First-principles data

formula, case, theory, remark, result
α-cristobalite SiO2(101) with 4.9 single silanols per nm², "reaction O-AlMe(OiPr)* + H2O → O-AlMe(OH)* + iPrOH (co-reactant's ligand exchange; following O-H* + AlMe2(OiPr) → O-AlMe(OiPr)* + CH4; the grafted Al is bonded to one O and one OH of the surface), 1.63 nm² cell", r2SCAN+rVV10, -, "highest occupied level of the slab (after the step, with any gaseous product gone, relative to vacuum) -7.33 eV; lowest unoccupied level of the slab (after the step, with any gaseous product gone, relative to vacuum) -1.82 eV; change in the cell's outward dipole (after the step, with any gaseous product gone, from the surface before the step) -0.33 e Å"
baddeleyite-type hafnium dioxide, "complex formed by a Ba-for-Hf substitution and a C-for-O substitution, charge +1, spin 1/2, on the O site with 3 Hf at a mean 2.08 Å, about C1 symmetry, nucleus: Hf with 6 O at 2.07 to 2.22 Å and 1 C at 2.37 Å, 2.37 Å from the atom with the most spin", DFT-HSE06, this charge is never the stable one; the isotropic part lacks core polarization, principal ¹⁷⁷Hf hyperfine value (smallest in size) -11.6 MHz; principal ¹⁷⁷Hf hyperfine value (middle in size) -16.2 MHz; principal ¹⁷⁷Hf hyperfine value (largest in size) -17.8 MHz